First-principles data

ferroelectric orthorhombic zirconium dioxide by DFT-PBE (remark: doubtful: it includes the strain energy of another functional's geometry) => formation energy from the elements -3.45 eV atom⁻¹ [lab value: ZrO2 (baddeleyite, P21/c): formation enthalpy = -1100.6 kJ/mol]
VGeO4 (Cmmm), (010) surface, 9.7 Å film by DFT-PBEsol => average DOS within approximately ±0.2 eV of the Fermi level 0.359 states/eV per atom, spin polarization near the Fermi level 87.82 %, highest spin magnetic moment among all atomic sites 1.143 μ_B
AlVC2 (R3m), (11-20) surface, 4.9 Å film by DFT (LDA) => WF 4.32 eV
(11-20) wurtzite gallium antimonide surface (P63mc), 8.6 Å thick by DFT-PBEsol => surface energy γ 0.49 J/m^2
Sr2Na2CS (P-6), neutral interstitial carbon, calculated in a cell of 36 atoms by revPBE+D3(BJ) (remark: doubtful) => net magnetic moment of the simulation cell (spin only) 0.444 μ_B, highest spin magnetic moment among all atomic sites 0.162 μ_B
ordered Mg0.5Zn0.5Se (P-4m2) by PW91 (remark: doubtful: it includes the strain energy of another functional's geometry) => mixing energy relative to ZnSe and MgSe in the F-43m structure 14.01 meV per atom
CoNiAl2 (P4/mmm), (110) surface, 5.9 Å film by DFT (LDA) => WF 5.02 eV
MoTaTe2Se2, two-dimensional structure by PBEsol+SOC (remark: doubtful) => average DOS within approximately ±0.4 eV of the Fermi level 0.528 states/eV per atom
MoTiSe4 (P-6m2), sulfur at the selenium position (next to 3 Mo), 1-in-16 replacement by PBE+D3(BJ) => average DOS within approximately ±0.4 eV of the Fermi level 0.279 states/eV per atom
Ge4SeS3, sheet by WC => ionization energy 4.60 eV
Zn2STe (P3m1), (11-20) surface, 4.0 Å film by DFT-PBE => ionization energy 5.80 eV
demicheleite-(I) (bismuth sulfoiodide), (010) slab, 4.2 Å thick by HSE06@PBE => ionization energy 6.91 eV [lab value: BiSI (Pnma): ionisation energy = 6.1 eV (approximate, BiOI contamination on sample surface)]
Zr3C2N (P-31m) by MACE-MPA-0 (machine-learned potential) => average volume per atom 12.8 Å^3/atom
Ge3C5 (P-43m) by GFN1-xTB (tight binding) => Vickers hardness predicted by an empirical model 21.50 GPa, vL (polycrystal) 8.525 km s⁻¹, transverse wave speed cT in a polycrystalline solid 5.056 km s⁻¹, θD^el 764.8 K
ordered Hf0.5Zr0.5Zn (P4mm) by DFT-PBE => average DOS within approximately ±0.2 eV of the Fermi level 0.673 states/eV per atom
ordered AlTe0.5Se0.25S0.25 (P3m1), tin at the aluminum position (site 2 of 4), 1-in-16 replacement by PBE+D3(BJ) => length of lattice vector a 3.882 Å, lattice parameter c 16.40 Å, average of the 4 shortest interatomic distances from the doping site 2.687 Å, volume change per atom 0.802 %